rev-vdW-DF2 run on Al(CH3CH(CH2)CH3)2Cp adsorbed on Al-terminated Al3Ta(110) (remark: some starts fell apart, so it may be short-lived) finished: change in zero-point energy upon adsorption = -0.02 eV, net Bader charge of the adsorbate = -0.75 e, adsorption-induced work function change at a coverage of one adsorbate per 1.86 nm² = -0.22 eV, highest unscaled harmonic adsorbate frequency ω_max = 3138 cm^-1
r2SCAN run on diamond cubic Si (Fd-3m), B migration by the vacancy mechanism, path: the lowest for long-range travel, on Si's site, paired with a vacancy of Si, charge 0 (remark: a rival form or path lies close; it may have changed its form; this method missed its lab check) finished: activation energy for migration in the most favorable orientation, (001) biaxial strain of -2% = 2.489 eV